Calculated properties

bare Cu(111), ordered monolayer of the phosphonic acid C18H39O3P (R-PO(OH)2 → RPO3* + H2, R = octadecyl), 5.21 molecules per nm², 2 per cell by rev-vdW-DF2 (remark: this kind of calculation missed its lab check; such tilts were far too large; includes a rearrangement of the surface) => mean θ_tilt (tail axis to surface normal) 25.5 °
the reaction Mo(CH2CHCH2)4(g) + 6 N2H4(g) → Mo(s) + 12 HCN(g) + 16 H2(g) by CCSD(T) with measured sublimation enthalpies => reaction enthalpy ΔH at T = 298 K 6.96 eV
amorphous In-Zn oxide (In:Zn = 1:5), O atom (neighbours Zn at 1.93 Å (which has 4 O), Zn at 1.97 Å (4 O), In at 2.08 Å (5 O)), defect-free, quenched sample 1 by r2SCAN ΔSCF (remark: not checked against measurements; a learned potential made the glass) => O 1s binding energy relative to the average for oxygen in the defect-free film -0.32 eV
O_i point defect near the interface of a-SiO₂ on a-InGaZnO₄, 1.7 Å into the amorphous InGaZnO4 from interface 2, bonded to 1 O at charge +2, bonded to 1 Ga + 1 In + 1 Zn at charge -2 by hybrid DFT (HSE06) (remark: one site in one model; the glass itself may hold the carrier; not converged with the cell's size; this method missed its lab check; includes rebonding) => ΔQ = (Σ m_i ΔR_i²)^½ between charge states 0 and -2 23.4 amu^½ Å
gaseous Hf(OtBu)3⁻, singlet, anion of: tris(tert-butoxo)hafnium by ωB97X-D3(BJ) => Hirshfeld charge of the hafnium atom 0.20 e, Hirshfeld charge on each tert-butoxo ligand -0.40 e
a-InGaO (In:Ga = 1:2), O atom (neighbours Ga at 1.81 Å (which has 5 O), Ga at 1.87 Å (5 O), In at 2.05 Å (7 O)), defect-free, melt-quenched sample 1 by HSE06 ΔSCF on r2SCAN geometries (remark: not checked against measurements; a learned potential made the glass) => O 1s binding energy relative to the average for oxygen in the defect-free film -0.24 eV
aqueous Si–O cleavage intermediate of Si(OH)₂F-OSiH₃ (cluster model for SiO₂) with OH⁻ as the attacking species, 2 further explicit waters, etchant at 1 mol/L, associative path; at this point: adduct by ωB97M-V/SMD//B3LYP-D4 => Si-O WBO (bond to leaving group) 0.53, net atomic charge of the silicon centre from intrinsic atomic orbitals 1.90 e, IAO charge q(O) of the leaving atom -1.02 e
the gas-phase dissociative ionization e⁻ + GaHCl → GaCl + H⁺ + 2 e⁻ by PBE0-D3(BJ)//ωB97X-D3(BJ) (remark: not checked against measurements) => reaction threshold energy from thermochemistry at 0 K 14.60 eV
BMe3 adsorbed on a free monolayer of MoS2, adsorbed without dissociation, 0.72/nm² by r2SCAN+rVV10 (remark: not checked against measurements) => adsorption energy, defined as E(adsorbate/surface) − E(surface) − E(free adsorbate) -0.36 eV
α-Al₂O₃, substitutional chromium on the aluminum site, lowest formation energy configuration for each q by DD-r2SCAN (remark: the supercell may bias an open shell's anisotropy; not checked against measurements) => rate of change of formation energy with (001) in-plane biaxial tensile strain at charge 0 -92 meV/%, slope of defect formation energy vs. axial tensile strain, uniaxial stress in the [100] direction, q = 0 -33 meV/%
gas-phase dissociation SnMe3(SiCl3)⁺ → SnMe2(SiCl3) + CH3⁺ by ωB97M-V//ωB97X-D3(BJ) (remark: not checked against measurements) => dissociation energy D_0 4.05 eV
Ru in P6₃/mmc, #194, In impurity on the (0001) surface, (011̄9) vicinal surface, no reconstruction, A/B step alternation, avg. terrace width 10.5 Å, B step (close-packed edge, triangular microfacet), 1 In per 8.1 Å of step length, E = 0 for In on a top-layer Ru site at mid-terrace by DFT-PBEsol (remark: not checked against measurements) => relative energy of the solute on a step-edge Ru lattice site -0.26 eV, site energy for substitution of a top-layer Ru atom at the foot of the step 1.63 eV, relative energy of the step-bound adatom configuration (additional Ru atom taken at the bulk energy per atom) 0.06 eV, site energy of the solute adsorbed on the terrace, with a bulk reservoir for the extra ruthenium atom 0.74 eV
gas-phase reaction ZnMe(vinyl) → ZnHMe + C2H2 by PBE0-D3(BJ) => magnitude of the imaginary frequency at the transition state 722 1/cm, internuclear distance of the partially broken C-H bond in the activated complex 1.818 Å, internuclear distance of the partially broken Zn-C bond in the activated complex 2.083 Å, interatomic distance between zinc and hydrogen in the transition state, for the bond that forms 1.616 Å
amorphous SiO₂ with a free OH surface concentration of 1.4 × 10¹⁴ cm⁻², one impact of a neutral 50 eV Ar atom, incident at 75° from the normal, on a line that passes 1.57 Å from O 0.6 Å below the top and 1.87 Å from O 0.4 Å below the top, slab at 0 K, depths below the host's highest atom, negative above it by r2SCAN molecular dynamics (remark: one trajectory, not a mean; a learned potential made the glass) => depth of the projectile at t = 0.8 fs -1.75 Å, depth of the projectile at t = 5 fs -1.58 Å, depth of the projectile at t = 9.2 fs -1.41 Å, depth of the projectile at t = 13.4 fs -1.24 Å, depth of the projectile at t = 17.6 fs -1.08 Å, depth of the projectile at t = 21.9 fs -0.94 Å
electron-impact fragmentation of GaH(OH)₂ gas into the cation Ga(OH)₂⁺ and the atomic anion H⁻ by CCSD(T)//ωB97X-D3(BJ) (remark: not checked against measurements) => reaction threshold energy from thermochemistry at 0 K 10.48 eV
second transition state for Si–O bond cleavage by aqueous F⁻ in the SiO₂ cluster model SiF₃-OSi(OH)₃, 3 further explicit waters, etchant at 1 mol/L, associative path; at this point: Si-O forms by ωB97M-V/SMD//B3LYP-D4 => Si-O WBO (bond to leaving group) 0.65, net atomic charge of the silicon centre from intrinsic atomic orbitals 2.03 e, IAO charge q(O) of the leaving atom -1.03 e, Wiberg bond order of the Si–O bond being formed 0.07